revPBE run on Pd2GeSi (space group P21/m), +2.4% biaxial strain in the (001) plane finished: electronic DOS in a window of about ±0.2 eV centered on the Fermi energy = 0.241 states/eV per atom
DFT-PBE run on InGa3As2Sb2 (space group Pm), -3% equibiaxial strain in (001), other strain components zero finished: electronic DOS in a window of about ±0.2 eV centered on the Fermi energy = 0.073 states/eV per atom, strain energy = 20.14 meV atom⁻¹, average in-plane stress (σ_xx + σ_yy)/2 (tensile > 0) = -3.930 GPa
DFT-PBE run on Co2Ag3Al (space group P2/m) finished: electronic DOS in a window of about ±0.2 eV centered on the Fermi energy = 0.991 states/eV per atom, DOS spin polarization near E_F = -61.37 %, maximum atom-resolved spin moment = 1.089 Bohr magnetons
vdW-DF2 run on FeCo2Ni4Zn (space group Pmm2) finished: electronic DOS in a window of about ±0.2 eV centered on the Fermi energy = 0.808 states/eV per atom, DOS spin polarization near E_F = -57.37 %, maximum atom-resolved spin moment = 2.649 Bohr magnetons
LAK run on WMo2Al (space group Ama2), +2.4% [001] uniaxial strain finished: electronic DOS in a window of about ±0.2 eV centered on the Fermi energy = 0.442 states/eV per atom, strain energy = 7.823 meV atom⁻¹, longitudinal stress in uniaxial tension (+) or compression (−) = 6.768 GPa
DFT (LDA) run on TaCrC2 (space group R-3m), on the lattice of TaWC2 (remark: doubtful) finished: electronic DOS in a window of about ±0.2 eV centered on the Fermi energy = 0.680 states/eV per atom
DFT-PBEsol run on SbBN2 (space group R3m), -2.4% equibiaxial strain in (0001), other strain components zero finished: electronic DOS in a window of about ±0.2 eV centered on the Fermi energy = 0.211 states/eV per atom, mean Fermi speed = 5.218 10⁵ m/s, average in-plane stress (σ_xx + σ_yy)/2 (tensile > 0) = -14.23 GPa
DFT-PBE run on MnFeCo (space group I4mm), +2.25% shear deformation between [100] and [001] (remark: doubtful) finished: electronic DOS in a window of about ±0.2 eV centered on the Fermi energy = 1.502 states/eV per atom, mean Fermi speed = 2.510 10⁵ m/s, DOS spin polarization near E_F = -28.04 %, maximum atom-resolved spin moment = 1.874 Bohr magnetons, strain energy = 2.570 meV atom⁻¹, shearing stress (τ) = 3.388 GPa